First-principles data

| Formula | Space group | Case | Theory | Remark | Result |
|---|---|---|---|---|---|
| β-Ga2O3 | #12 | complex of Li substituting for Ga and Cl substituting for O, charge +1, spin 1, on the Ga site with 4 O at a mean 1.84 Å and the O site with 3 Ga at a mean 1.91 Å, about Cs symmetry, nucleus: Cl with 1 Li at 2.24 Å and 2 Ga at 2.35 Å, part of the defect, 3.01 Å from the atom with the most spin | r²SCAN on HSE06 geometries | - | eQV_zz/h for ³⁵Cl 15.3 MHz; Voronoi atomic spin population ρ 0.026 electrons |
| 4H-SiC | - | complex of Cl substituting for C and B substituting for Si, 4H polytype, charge -1, spin 1/2, on the hexagonal site of C and the quasi-cubic site of Si, about C1 symmetry, nucleus: Cl with 2 Si at 2.14 to 2.44 Å and 1 B at 2.31 Å, part of the defect, 2.44 Å from the atom with the most spin | r²SCAN on HSE06 geometries | - | eQV_zz/h for ³⁵Cl -21.0 MHz; Voronoi atomic spin population ρ 0.018 electrons |
| corundum (Al2O3) | - | complex of Si substituting for Al and Cl substituting for O, charge -1, spin 1/2, about C1 symmetry, nucleus: Cl with 3 Al at 2.13 to 2.22 Å, part of the defect, 2.71 Å from the atom with the most spin | r²SCAN on HSE06 geometries | the sign means little, as η is near 1 | eQV_zz/h for ³⁵Cl 15.6 MHz |
| cubic Y2O3 | Ia-3 | Cl on O's site, charge 0, spin 1/2, about C1 symmetry, nucleus: Cl with 4 Y at 2.53 to 2.75 Å and 1 O at 2.89 Å, part of the defect, 2.64 Å from the atom with the most spin | PBEsol on HSE06 geometries | - | eQV_zz/h for ³⁵Cl -5.51 MHz; Voronoi atomic spin population ρ 0.010 electrons |
| monoclinic ZrO2 | - | complex of N substituting for O and Cl substituting for O, charge -1, spin 1/2, on the O site with 4 Zr at a mean 2.21 Å and the O site with 3 Zr at a mean 2.09 Å, about C1 symmetry, nucleus: Cl with 3 Zr at 2.42 to 2.63 Å, 2 O at 2.63 to 2.69 Å and 1 N at 2.70 Å, part of the defect, 2.42 Å from the atom with the most spin | DD-PBE0 on HSE06 geometries | - | eQV_zz/h for ³⁵Cl 10.7 MHz; Voronoi atomic spin population ρ 0.015 electrons |